Computed values

Task: estimate the PBE result for tetragonal SnGeSi6 (P-42m) (at 1.5 GPa).
Answer: a-axis lattice constant 5.610 Å, unit-cell edge length c 5.616 Å, crystallographic density D_x 3.381 g/cm³, mean nearest-neighbour (NN) spacing 2.407 Å, shortest center-to-vertex distance in the Sn coordination polyhedron 2.538 Å and distance from tin to the furthest atom in its first coordination sphere 2.538 Å

In the lab, CeO2 (Fm-3m) shows a = 5.41 Å (fluorite, X-ray diffraction) and a density of 7.13 g/cm³ (298 K).
Q: What does LDA give for fluorite cerium(IV) oxide?
A: The a-axis lattice constant is 5.366 Å, the crystallographic density D_x is 7.401 g/cm³ and the mean nearest-neighbour (NN) spacing is 2.323 Å.

Q: What does PBE+U give for orthorhombic CsNaCrF6 (Imma)?
A: The a-axis lattice constant is 7.522 Å, the length of lattice vector b is 7.901 Å and the unit-cell edge length c is 10.47 Å.

Q: What does PBEsol give for orthorhombic Mn2Fe3Ni7 (Fmmm) (ε_biax = -0.5% in the (001) plane)?
A: The a-axis lattice constant is 4.939 Å, the length of lattice vector b is 6.964 Å, the unit-cell edge length c is 15.05 Å, the crystallographic density D_x is 8.831 g/cm³, the mean nearest-neighbour (NN) spacing is 2.460 Å and the shortest center-to-vertex distance in the Mn coordination polyhedron is 2.470 Å.

Task: estimate the PBEsol result for hexagonal Mn3Sn (P63/mmc).
Answer: a-axis lattice constant 5.366 Å, unit-cell edge length c 4.248 Å, crystallographic density D_x 8.888 g/cm³ and mean nearest-neighbour (NN) spacing 2.494 Å

Q: What does PBE+U give for orthorhombic Mn3O4F2 (Pnnm)?
A: The a-axis lattice constant is 4.667 Å, the length of lattice vector b is 14.05 Å and the unit-cell edge length c is 3.039 Å.

Q: What does PBE give for triclinic Bi3AsO7 (P-1)?
A: The a-axis lattice constant is 6.448 Å, the length of lattice vector b is 7.143 Å, the unit-cell edge length c is 7.570 Å, the crystallographic density D_x is 8.324 g/cm³, the mean nearest-neighbour (NN) spacing is 2.008 Å and the shortest center-to-vertex distance in the As coordination polyhedron is 1.838 Å.

As measured, unstrained ZrTiO4 (orthorhombic, Pbcn) has a density of 5.15 g/cm³ (theoretical density from unit cell).
Q: What does PBEsol give for ZrTiO4 (Pmma) (+0.75% uniaxial strain along [010])?
A: The a-axis lattice constant is 3.890 Å, the length of lattice vector b is 3.908 Å, the unit-cell edge length c is 10.10 Å, the crystallographic density D_x is 4.391 g/cm³, the mean nearest-neighbour (NN) spacing is 1.985 Å and the shortest center-to-vertex distance in the Zr coordination polyhedron is 2.031 Å.

Q: What does PBEsol give for rhombohedral MnTi2SnO6 (R3) (ε_biax = +1% in the (0001) plane)?
A: The a-axis lattice constant is 5.289 Å, the unit-cell edge length c is 14.48 Å, the crystallographic density D_x is 5.189 g/cm³, the mean nearest-neighbour (NN) spacing is 1.967 Å, the shortest center-to-vertex distance in the Sn coordination polyhedron is 2.376 Å and the distance from tin to the furthest atom in its first coordination sphere is 2.488 Å.

Q: What does PBEsol give for SnGe4SeTe4 (Cm)?
A: The a-axis lattice constant is 7.379 Å, the length of lattice vector b is 4.172 Å, the unit-cell edge length c is 17.20 Å, the crystallographic density D_x is 6.317 g/cm³, the mean nearest-neighbour (NN) spacing is 2.797 Å and the β (conventional cell) is 97.51 deg.

Task: estimate the PBEsol result for orthorhombic InSbS4 (Cmmm) (at 4 GPa).
Answer: a-axis lattice constant 8.171 Å, length of lattice vector b 8.497 Å, unit-cell edge length c 3.823 Å, crystallographic density D_x 4.565 g/cm³, mean nearest-neighbour (NN) spacing 2.494 Å and shortest center-to-vertex distance in the S coordination polyhedron 2.476 Å

Q: What does LDA give for an isolated sheet of SnGeSSe?
A: The a-axis lattice constant is 3.904 Å, the length of lattice vector b is 4.248 Å, the mean nearest-neighbour (NN) spacing is 2.521 Å, the thickness d from the bottommost to the topmost atom is 2.636 Å, the shortest center-to-vertex distance in the Sn coordination polyhedron is 2.547 Å and the distance from tin to the furthest atom in its first coordination sphere is 2.772 Å.

Q: What does r2SCAN give for In2S2Te (I4/mmm)?
A: The a-axis lattice constant is 4.845 Å, the unit-cell edge length c is 10.19 Å, the crystallographic density D_x is 5.851 g/cm³ and the mean nearest-neighbour (NN) spacing is 2.837 Å.

Q: What does PBEsol give for orthorhombic AuAg3 (Pmmn)?
A: The a-axis lattice constant is 2.845 Å, the length of lattice vector b is 9.431 Å, the unit-cell edge length c is 4.983 Å, the crystallographic density D_x is 12.93 g/cm³, the mean nearest-neighbour (NN) spacing is 2.845 Å and the shortest center-to-vertex distance in the Ag coordination polyhedron is 2.845 Å.

Task: estimate the PBEsol result for CuPt-ordered In2AsSb (R3m) (-0.8% biaxial strain in the (11-20) plane).
Answer: a-axis lattice constant 4.440 Å, unit-cell edge length c 21.71 Å, crystallographic density D_x 5.689 g/cm³, mean nearest-neighbour (NN) spacing 2.674 Å, shortest center-to-vertex distance in the As coordination polyhedron 2.625 Å and distance from arsenic to the furthest atom in its first coordination sphere 2.693 Å

Q: What does PBEsol give for monoclinic InGaO3 (uniaxial [010] strain of -1.5%)?
A: The a-axis lattice constant is 13.09 Å, the length of lattice vector b is 3.184 Å, the unit-cell edge length c is 6.029 Å, the crystallographic density D_x is 6.275 g/cm³, the mean nearest-neighbour (NN) spacing is 1.899 Å and the shortest center-to-vertex distance in the Ga coordination polyhedron is 1.829 Å.